First-principles data

Crystal & Space group & Case & Method & Perpendicular strain ε_⊥ along the (0001) normal [%] \\
\hline
CoPtCu₆ & P6̄m2, No. 187 & +0.75% biaxial strain parallel to (0001) & GGA-PBE & -0.559 \\